Crystal, Space group, Case, Method, Remark, Result
3C-carborundum, -, "(110) surface, 15.4 Å thick hydrogen-passivated film", PBE, -, E_vac − E_VBM 5.1 eV
Ge1 S3 Sn4 Te2, "R3m, No. 160", -, MACE-MPA-0 (machine-learned potential), without LO-TO splitting, maximum zone-center phonon frequency (no LO-TO splitting) 234 1/cm
Al1 In1 N2, "R-3m, No. 166", -, r2SCAN, -, a-axis lattice constant 3.076 angstrom; c-axis lattice parameter 15.29 angstrom
S2 Se2 Si1 Sn1, "Pm, No. 6", "2D slab, 1-layer", HSE06, -, calculated bandgap 0.9 eV